Within WC, TaAl [R-3m] is found to have a DOS within ~0.2 eV of EF of 0.618 states/eV per atom and an average electron speed at the Fermi level of 4.890 10⁵ m/s.